CuHfInPd [F-43m] by r²SCAN (remark: without LO-TO splitting) -> highest-frequency Γ mode without LO–TO splitting 159 cm⁻¹